DFT results

With DFT-HSE06, we obtain for tetragonal barium tin tetrafluoride (P4/nmm, no. 129) ((001) in-plane biaxial strain of -0.8%) a calculated bandgap of 4.5 eV.
Calculations on monoclinic Ga2N5Y3 (C2/m, no. 12) with PET-MAD-S 1.6 (machine-learned potential) yield an average volume per atom of 13 Å³ per atom.
With PET-OMat-S (machine-learned potential), we obtain for Li4CaMgSi2 (R3m) (-1% biaxial strain in the (0001) plane) an average volume per atom of 19 Å³ per atom.
With Stillinger-Weber (force field), we obtain for trigonal Cd2S7SeZn6 (P3m1, no. 156) ((0001) in-plane biaxial strain of -1.6%) a ΔE vs. the undeformed cell of 4.590 meV per atom and a mean in-plane stress σ_∥ (positive = tensile) of -2.107 GPa.